cubic cobalt zinc antimonide (CoZnSb) [#216], lead-for-antimony substitution, 1 out of 8 by HSE06 -> mean density of states in a window of roughly ±0.4 eV centred on E_F 0.501 states/eV per atom